Simulation summary

ordered Sc2CS0.5Se0.5 in Amm2 | BEEF-vdW | near-Fermi-level density of states (DOS, window half-width ≈ 0.4 eV): 0.101 states/eV per atom
AlB2-type HfB2 in P6/mmm, W substituting for Hf, 1 in 8 | hybrid DFT (HSE06) | near-Fermi-level density of states (DOS, window half-width ≈ 0.4 eV): 0.130 states/eV per atom
La3Rh9B2Ge in P-3m1, carbon at the boron position (C_B), 25% C doping | hybrid DFT (HSE06) | near-Fermi-level density of states (DOS, window half-width ≈ 0.4 eV): 0.374 states/eV per atom
Sr2CaNbO6 in P21/c, neutral niobium-site vacancy (V_Nb), 40-atom simulation cell | DFT-PBEsol | near-Fermi-level density of states (DOS, window half-width ≈ 0.4 eV): 0.247 states/eV per atom
orthorhombic Cu2GeSe3, phosphorus at the copper position (P_Cu), 1 out of 10 | DFT-PBEsol (remark: doubtful: it relaxed to a cell whose proportions differ from the given one's by over 8%) | near-Fermi-level density of states (DOS, window half-width ≈ 0.4 eV): 0.207 states/eV per atom
Sc2Pd2Ge in C2/c, copper at the palladium position (Cu_Pd), 1 out of 12 | r2SCAN+SOC | near-Fermi-level density of states (DOS, window half-width ≈ 0.4 eV): 0.497 states/eV per atom
MgScSe2 in P-3m1 | DFT (LDA) | near-Fermi-level density of states (DOS, window half-width ≈ 0.4 eV): 0.387 states/eV per atom
Zr2Si in I4/mcm, yttrium at the zirconium position (Y_Zr), 25% Y doping | DFT (LDA) | near-Fermi-level density of states (DOS, window half-width ≈ 0.4 eV): 0.939 states/eV per atom